Computed values

[r2SCAN+rVV10] α-quartz SiO2(10-10) with 7.6 vicinal silanols per nm², band of the Si-O stretch of OH bonded to Hf and Si (2 modes per cell) at the reacting site after the step O-H* + HfCl4 → O-HfCl3* + HCl, 1.3 nm² per periodic cell (remark: the product may have lower forms): mean length of the bonds involved in the stretch = 1.644 Å, bond-projected interatomic force constant in Cartesian coordinates = 22.9 eV/Å²